Computed values

crystal, system, functional, remark, result
"NH2/NH-terminated amorphous Si3N4 (4.3 NH2/nm², 4.3 NH/nm²)", "Si3H8 adsorbed, 1.16 nm² cell", r2SCAN+rVV10, one patch of a glass that a learned potential made; the slab has a lower form, shortest H–H distance between the molecule and the surface 2.09 angstrom
"Si(100)-(2×1), with one H on each dimer atom", "butylphosphonic acid adsorbed, 1.18 nm² cell", r2SCAN+rVV10, -, shortest H–H distance between the molecule and the surface 1.70 angstrom
"methylated amorphous SiO2 (a model of SiOCH), with 2.8 Si-CH3 and 1.4 OH per nm², carrying the product of O-H* + Ru(C6H6)(chd) → O-Ru(C6H6)(chd·H)*", "H2 adsorbed, 1.45 nm² cell", r2SCAN+rVV10, one patch of a glass that a learned potential made; the slab may have a lower form, shortest H–H distance between the molecule and the surface 2.45 angstrom; total Bader charge of the adsorbed molecule 0.00 e